Within r²SCAN+U, triclinic Ca4FeNi11O16 (P1) is found to have a volume of 10.2 Å³ per atom.